r2SCAN gives an In atom (with a share of the trapped electrons; neighbours O at 2.10, 2.12, 2.18 and 2.34 Å; nearest metal In at 2.93 Å; 1.58 Å from the defect) at an O vacancy holding one H (charge -1; as H on metal; the missing O was bonded to 2 In, 1 Ga and 1 Zn; nearest metals In at 1.6 Å, In at 2.0 Å, Zn at 2.2 Å, Ga at 3.3 Å and Ga at 3.4 Å) in amorphous InGaZnO4 (remark: not checked against measurements; a learned potential made the glass; metals trap two of the electrons, and in HSE06 such forms are almost never as stable as charge +1; without the cell's charged background, about 0.2 eV higher per unit of positive charge; with the core hole its sign may differ) an initial-state In 1s core-level binding energy shift relative to the In average in the defect-free film of 0.06 eV and an initial-state In 1s core-level shift (CLS) from the same atom's binding energy in the pristine structure of 0.30 eV.